Computed values

1. (2×1)-reconstructed bare diamond(100) surface with unbuckled dimers, Si atom (in SiH3; bonded to 3 H, and to C of the surface) of reacted SiH4 (split into SiH3 (on C) and H (on C)), adsorbed at an areal density of 0.99/nm²: r2SCAN+rVV10 (remark: other products may be lower) Si–H bond length 1.48 Å, adsorbate–substrate bond distance d(Si–C) 1.91 Å, height relative to the topmost heavy atom of the surface before adsorption 1.9 Å
2. (110) face of silicon whose topmost atoms each carry a single hydrogen atom, surface Si atom (bonded to H and 3 Si; 2.0 Å below the adsorbate-free surface's top heavy atom) beside intact adsorbed RuO4, adsorbed at an areal density of 0.80/nm²: r2SCAN+rVV10 (remark: at best metastable, as a reacted form is lower; a bond of the surface opens) Si–H bond length 1.51 Å, shortest Si–Si bond length 2.33 Å, largest bond length d(Si–Si) 2.35 Å
3. H-covered Ru(0001) (θ = 1 ML, fcc sites), Si atom (bonded to H and N, and to 3 Ru of the surface) of intact adsorbed SiH3(NEt2), adsorbed at an areal density of 0.99/nm²: r2SCAN+rVV10 Si–H bond length 1.50 Å, Si–N bond length 1.76 Å, closest Si–Ru contact distance to the surface 2.38 Å, longest Si–Ru bond length to the surface 2.90 Å, height relative to the topmost heavy atom of the surface before adsorption 2.2 Å